- PdBi2/WSSe monolayer (Se side down) junction: r²SCAN+rVV10 unrelaxed work of separation 0.331 J/m², spacing 3.619 Å, work function of the contact 3.813 eV, change of vacuum level on adding the sheet 0.861 eV